1. SrBi2SnO6 (R3), at 4 GPa: mBEEF atomic volume 15.2 Å³ per atom
2. Ga$_{5}$Sn (Cmmm): SOGGA atomic volume 18.9 Å³ per atom
3. NbRuNiAl (I$\bar{4}$m2), 8 GPa: HSE03+SOC atomic volume 13.4 Å³ per atom
4. In$_{3}$Al$_{3}$As$_{2}$Sb$_{4}$ (P3m1): PET-MAD-S 1.6 (machine-learned potential) atomic volume 29.9 Å³ per atom